First-principles data

At the DD-RSH-CAM level, B on the O site (B_O) in periclase (magnesium oxide) shows a displacement of the B atom from the lattice site (charge +5) of 1.79 Å and a displacement of the B atom from the lattice site (charge +4) of 1.80 Å.